{"formula": "NaLiSiH6", "sg": "F-43m", "case": "+0.5% [111] uniaxial strain", "xc": "GGA-PBE", "elastic strain energy [meV/atom]": 0.009, "uniaxial stress (+ tensile, − compressive) [GPa]": 0.262}
{"formula": "titania-II", "sg": "Pbcn", "case": "-1.5% strain along [001], no Poisson relaxation", "xc": "SevenNet-l3i5+D3(BJ) (machine-learned potential)", "elastic strain energy [meV/atom]": 2.398, "uniaxial stress (+ tensile, − compressive) [GPa]": -4.984}
{"formula": "Mo2GeSi3", "sg": "Amm2", "case": "-0.8% uniaxial strain along [100]", "xc": "SevenNet-0 (machine-learned potential)", "elastic strain energy [meV/atom]": 0.336, "uniaxial stress (+ tensile, − compressive) [GPa]": -0.954}
{"formula": "Zn7S4Se3", "sg": "R3m", "case": "(0001)-plane biaxial strain: -1.2%", "xc": "GGA-PBEsol", "elastic strain energy [meV/atom]": 2.988, "mean in-plane stress σ_∥ (positive = tensile) [GPa]": -1.812}
{"formula": "HfWO5", "sg": "Pmn2_1", "case": "-1.5% [001] uniaxial strain", "xc": "PET-OMAD-S (machine-learned potential)", "elastic strain energy [meV/atom]": 1.990, "uniaxial stress (+ tensile, − compressive) [GPa]": -2.985}
{"formula": "ScTaS2", "sg": "P-3m1", "case": "(11-20)-plane biaxial strain: +4.5%", "xc": "GGA-PBE", "elastic strain energy [meV/atom]": 48.49, "mean in-plane stress σ_∥ (positive = tensile) [GPa]": 10.74}
{"formula": "titanium orthosilicate (TiSiO4)", "sg": "Cmmm", "case": "(001)-plane biaxial strain: -1%", "xc": "PET-OMat-S (machine-learned potential)", "elastic strain energy [meV/atom]": 2.548, "mean in-plane stress σ_∥ (positive = tensile) [GPa]": -4.376}
{"formula": "CaMnSnO4", "sg": "Imma", "case": "+2% [100] uniaxial strain", "xc": "MACE-MPA-0 (machine-learned potential)", "elastic strain energy [meV/atom]": 1.994, "uniaxial stress (+ tensile, − compressive) [GPa]": 2.225}
{"formula": "Bi3SbTe6", "sg": "Cm", "case": "+2% biaxial strain in the (100) plane", "xc": "GFN1-xTB (tight binding)", "elastic strain energy [meV/atom]": 4.415, "mean in-plane stress σ_∥ (positive = tensile) [GPa]": 1.143}
{"formula": "Ga2AsSb", "sg": "Pmc2_1", "case": "-1% [100] uniaxial strain", "xc": "GGA-PBE", "elastic strain energy [meV/atom]": 0.779, "uniaxial stress (+ tensile, − compressive) [GPa]": -0.877}
{"formula": "In4Te2SeS", "sg": "P3m1", "case": "+4.5% biaxial strain parallel to (0001), zero out-of-plane strain", "xc": "PBE+D3(BJ)", "elastic strain energy [meV/atom]": 26.94, "mean in-plane stress σ_∥ (positive = tensile) [GPa]": 2.792}
{"formula": "WMoSe3Te", "sg": "P3m1", "case": "-2.4% strain along [0001], no Poisson relaxation", "xc": "PET-OMAD-S+D3(BJ) (machine-learned potential)", "elastic strain energy [meV/atom]": 3.663, "uniaxial stress (+ tensile, − compressive) [GPa]": -2.807}
{"formula": "Sn2Pt2S7Se", "sg": "Cm", "case": "-1.5% [100] uniaxial strain", "xc": "SevenNet-l3i5+D3(BJ) (machine-learned potential)", "elastic strain energy [meV/atom]": 0.424, "uniaxial stress (+ tensile, − compressive) [GPa]": -0.458}
{"formula": "Ti3SiO8", "sg": "C2/m", "case": "(001)-plane biaxial strain: -0.8%", "xc": "PET-OMat-S (machine-learned potential)", "elastic strain energy [meV/atom]": 1.472, "mean in-plane stress σ_∥ (positive = tensile) [GPa]": -2.991}
{"formula": "MgScAlO4", "sg": "R3m", "case": "+1.5% biaxial strain in the (0001) plane", "xc": "GGA-PBE", "elastic strain energy [meV/atom]": 4.215, "mean in-plane stress σ_∥ (positive = tensile) [GPa]": 4.113}
{"formula": "tetragonal barium peroxide", "sg": "I4/mmm", "case": "+1% [100] uniaxial strain", "xc": "PET-OMat-S (machine-learned potential)", "elastic strain energy [meV/atom]": 0.483, "uniaxial stress (+ tensile, − compressive) [GPa]": 0.897}
{"formula": "K2PtC2", "sg": "P-3m1", "case": "[11-20]–[1-100] shear strain: +3.6%", "xc": "GGA-PBE", "elastic strain energy [meV/atom]": 1.100, "τ [GPa]": 0.397}
{"formula": "Ru4GeSi3", "sg": "R3", "case": "(0001)-plane biaxial strain: -2%", "xc": "GGA-PBEsol", "elastic strain energy [meV/atom]": 15.24, "mean in-plane stress σ_∥ (positive = tensile) [GPa]": -9.521}
{"formula": "beta-cristobalite silicon dioxide", "sg": "I-42d", "case": "(001)-plane biaxial strain: +1%", "xc": "BKS (force field)", "remark": "doubtful", "elastic strain energy [meV/atom]": 1.432, "mean in-plane stress σ_∥ (positive = tensile) [GPa]": 1.354}
{"formula": "SnWO5", "sg": "Pm", "case": "+0.8% biaxial strain in the (001) plane", "xc": "GGA-PBEsol", "elastic strain energy [meV/atom]": 1.460, "mean in-plane stress σ_∥ (positive = tensile) [GPa]": 2.126}
{"formula": "SiC4", "sg": "R3m", "case": "+1% biaxial strain in the (0001) plane", "xc": "MEAM (force field)", "elastic strain energy [meV/atom]": 2.887, "mean in-plane stress σ_∥ (positive = tensile) [GPa]": 6.343}
{"formula": "Ni4AgCuSn2", "sg": "R-3m", "case": "-0.75% biaxial strain in the (10-10) plane", "xc": "MACE-MPA-0 (machine-learned potential)", "elastic strain energy [meV/atom]": 0.594, "mean in-plane stress σ_∥ (positive = tensile) [GPa]": -0.874}
{"formula": "Ni4GeSi3", "sg": "R3", "case": "(0001)-plane biaxial strain: +1.2%", "xc": "PET-OMat-S (machine-learned potential)", "elastic strain energy [meV/atom]": 1.843, "mean in-plane stress σ_∥ (positive = tensile) [GPa]": 2.080}
{"formula": "MgZnO2", "sg": "I4_1/amd", "case": "+1% strain along [100], no Poisson relaxation", "xc": "GGA-PBEsol", "elastic strain energy [meV/atom]": 0.663, "uniaxial stress (+ tensile, − compressive) [GPa]": 2.587}
{"formula": "In4As3Sb", "sg": "Cm", "case": "(001)-plane biaxial strain: -1%", "xc": "DFT-LDA", "elastic strain energy [meV/atom]": 1.666, "mean in-plane stress σ_∥ (positive = tensile) [GPa]": -0.935}
{"formula": "MgCo6Ge6", "sg": "P6/mmm", "case": "+2.4% [11-20] uniaxial strain", "xc": "PET-OMAD-S (machine-learned potential)", "elastic strain energy [meV/atom]": 4.999, "uniaxial stress (+ tensile, − compressive) [GPa]": 5.199}
{"formula": "SZO (SrZrO3)", "sg": "Pnma", "case": "-3% strain along [010], no Poisson relaxation", "xc": "r²SCAN", "elastic strain energy [meV/atom]": 12.53, "uniaxial stress (+ tensile, − compressive) [GPa]": -9.570}
{"formula": "Ir2Al9", "sg": "P2_1/c", "case": "-2.4% [001] uniaxial strain", "xc": "PET-OMat-S (machine-learned potential)", "elastic strain energy [meV/atom]": 5.258, "uniaxial stress (+ tensile, − compressive) [GPa]": -4.323}
{"formula": "Pb4SeTe3", "sg": "R-3m", "case": "+2.4% biaxial strain in the (0001) plane, other dimensions held", "xc": "DFT-LDA", "elastic strain energy [meV/atom]": 11.90, "mean in-plane stress σ_∥ (positive = tensile) [GPa]": 2.440}
{"formula": "thorium titanate (ThTi2O6)", "sg": "C2/c", "case": "+1% [010] uniaxial strain", "xc": "GGA-PBEsol", "elastic strain energy [meV/atom]": 0.654, "uniaxial stress (+ tensile, − compressive) [GPa]": 1.712}
{"formula": "AlGaV2Se8", "sg": "C2", "case": "+1.5% biaxial strain parallel to (001), zero out-of-plane strain", "xc": "CHGNet 0.3.0 (machine-learned potential)", "elastic strain energy [meV/atom]": 0.788, "mean in-plane stress σ_∥ (positive = tensile) [GPa]": 0.270}
{"formula": "LiAsF6", "sg": "R-3", "case": "+3% biaxial strain in the (10-10) plane", "xc": "GGA-PBE", "elastic strain energy [meV/atom]": 1.657, "mean in-plane stress σ_∥ (positive = tensile) [GPa]": 1.303}